Calculated properties

| Crystal | Theory | Remark | Result |
|---|---|---|---|
| cubic ScAl3 (100)/tetragonal MoSi2 (001) interface | r2SCAN+rVV10 | - | work of separation 2.73 J/m²; shortest distance across 2.48 Å; contact potential -0.871 eV |
| P42/mnm TaO2(110) on C2/c ZnSiO3(100) | r2SCAN+rVV10 | this method failed a lab check: work of separation | work of separation 1.10 J/m² |